DFT results

According to HSE06 on r2SCAN geometries, a Ga atom (bonded to 4 O; 3.69 Å from the defect) at interstitial H (charge -1; as a hydroxyl; nearest metals Ga at 2.5 Å, Ga at 2.7 Å, In at 2.8 Å, Ga at 3.2 Å and Zn at 3.2 Å) in amorphous InGaZnO4 (remark: such values missed their lab check; a learned potential made the glass; it may ionize in a larger cell; metals trap two of the electrons, and in HSE06 such forms are almost never as stable as charge +1; includes a lasting rearrangement of the glass) has a ⁷¹Ga NMR quadrupolar coupling parameter C_Q of 13.5 MHz.